With r2SCAN, we obtain for a Ga atom (bonded to 5 O; 3.15 Å from the defect) at an O vacancy holding one H (charge +1; as H on metal; the missing O was bonded to 3 In and 1 Zn; nearest metals Zn at 2.0 Å, In at 2.0 Å, In at 2.7 Å, In at 3.1 Å and Ga at 3.3 Å) in InGaZnO4 (amorphous, quench rate = 3 K/ps) (remark: such values missed their lab check; a learned potential made the glass) a quadrupole coupling C_Q of ⁷¹Ga of 15.6 MHz and a field-gradient asymmetry η of 0.19.
With r2SCAN, we obtain for a Ga atom (bonded to 5 O; to 4 O without the defect; 3.56 Å from the defect) at an O vacancy (charge +2; the missing O was bonded to 3 Ga; nearest metals Ga at 1.9 Å, Ga at 2.1 Å, Ga at 2.3 Å, Ga at 3.0 Å and Ga at 3.1 Å) in a-Ga2O3 (remark: such values missed their lab check; a learned potential made the glass; includes a lasting rearrangement of the glass) a quadrupole coupling C_Q of ⁷¹Ga of 16.5 MHz and a field-gradient asymmetry η of 0.72.
With HSE06 on r2SCAN geometries, we obtain for a Ga atom (bonded to 4 O; 3.64 Å from the defect) at interstitial H (charge -1; as a hydroxyl; nearest metals Ga at 2.5 Å, Zn at 2.5 Å, Ga at 2.6 Å, In at 3.0 Å and Zn at 3.4 Å) in amorphous indium gallium zinc oxide with an atomic ratio of In:Ga:Zn = 1:3:2 (remark: such values missed their lab check; a learned potential made the glass; metals trap two of the electrons, and in HSE06 such forms are almost never as stable as charge +1) a quadrupole coupling C_Q of ⁷¹Ga of 15.9 MHz.
With HSE06 on r2SCAN geometries, we obtain for a Ga atom (bonded to 4 O at 1.80 to 1.91 Å) in amorphous indium gallium zinc oxide with an atomic ratio of In:Ga:Zn = 1:3:6 (non-defective cell, melt-quench realization 1) (remark: such values missed their lab check; a learned potential made the glass) a quadrupole coupling C_Q of ⁷¹Ga of 17.2 MHz.
With r2SCAN, we obtain for a Ga atom (bonded to 5 O at 1.86 to 2.01 Å) in amorphous ternary oxide containing gallium and zinc in a mole ratio of 2 to 1 (non-defective cell, melt-quench realization 1) (remark: such values missed their lab check; a learned potential made the glass; the sign means little, as η is near 1) a quadrupole coupling C_Q of ⁷¹Ga of -14.0 MHz and a field-gradient asymmetry η of 0.91.
Calculations on a Ga atom (bonded to 4 O; 3.83 Å from the defect) at an O vacancy (charge +2; the missing O was bonded to 3 Ga; nearest metals Ga at 2.0 Å, Ga at 2.1 Å, Ga at 2.5 Å, In at 3.0 Å and Ga at 3.3 Å) in amorphous In-Ga oxide (In:Ga = 1:5) with HSE06 on r2SCAN geometries (remark: such values missed their lab check; a learned potential made the glass) yield a quadrupole coupling C_Q of ⁷¹Ga of 18.4 MHz.